DFT results

vdW-DF3-opt2 predicts that Cu(Hf) (13-fold site) in tetragonal Hf3Te2 in I4/mmm, tetragonal (on 1 of 15 sublattice sites) has a substitution energy of 1.37 eV. MACE-MPA-0 (machine-learned potential) predicts that Cu substituting for Pd in PdAl in P213 (1 in 16) has a substitution energy of 1.36 eV. HSE06 predicts that Al(In) in rhombohedral Ti2InN in R-3m, rhombohedral (on 1 of 7 sublattice sites) has a substitution energy of -0.27 eV. PBEsol predicts that Cd(In) (4-fold site) in tetragonal Au2CuIn2Sn in P-4m2, tetragonal (on 1 of 8 sublattice sites) has a substitution energy of 0.29 eV. BEEF-vdW predicts that Cl(O) (site 2 of 4) in orthorhombic IrBi3O7 in Cmcm, orthorhombic (on 1 of 28 sublattice sites) has a substitution energy of 1.62 eV. PBEsol predicts that Pb(Ga) in tetragonal PtPdAgGa in P4mm, tetragonal (on 1 of 8 sublattice sites) has a substitution energy of 2.49 eV. PET-OMat-S (machine-learned potential) predicts that Nb(Hf) in orthorhombic HfCoSi in Pnma, orthorhombic (on 1 of 8 sublattice sites) has a substitution energy of 0.47 eV. r2SCAN+D3(BJ) gives Na(Ca) in cubic BaCaZnIn in F-43m, cubic (on 1 of 8 sublattice sites) (remark: doubtful) a substitution energy of 0.89 eV. r2SCAN predicts that Fe(Ru) in Heusler NbRu2Al (on 1 of 16 sublattice sites) has a substitution energy of 1.25 eV. HSE06 predicts that Pt(Au) in tetragonal Sc3NiAu2 in P4/mmm, tetragonal (on 1 of 8 sublattice sites) has a substitution energy of -1.10 eV. r2SCAN+SOC predicts that In substituting for Ga (site 1 of 2) in Ga3AlSb4 in P-4m2 (1 in 12) has a substitution energy of 0.10 eV. r2SCAN+D3(BJ) predicts that Ca substituting for Ba in Ba2Ag3GaAl4 in C222 (1 in 6) (remark: doubtful: it includes the strain energy of another functional's geometry) has a substitution energy of -0.04 eV. vdW-DF-cx gives Mg substituting for Ca in SrCa2As2 in P-3m1 (1 in 12) (remark: doubtful: it includes the strain energy of another functional's geometry) a substitution energy of 0.74 eV. PET-OMat-S (machine-learned potential) predicts that Sc substituting for Ag in delafossite AgInO2 in R-3m (1 in 7) has a substitution energy of -2.51 eV. MACE-MPA-0 (machine-learned potential) gives Pd(Cu) in tetragonal CaCuO2 in P4/mmm, tetragonal (on 1 of 8 sublattice sites) a substitution energy of 0.77 eV. PBEsol gives In(Mg) (site 2 of 2) in triclinic Mg2CdZn3Te6 in P1, triclinic (on 1 of 4 sublattice sites) a substitution energy of 1.80 eV.